Task: estimate the r2SCAN-L result for RhSb3Se3S5 (Cm).
Answer: density of states within about 0.4 eV of the Fermi level 0.406 states/eV per atom

Q: What does DFT (PBEsol) give for Zr4C2NO (P-1)?
A: The density of states within about 0.4 eV of the Fermi level is 0.276 states/eV per atom and the energy relative to the Cmmm order is -6.607 meV/atom.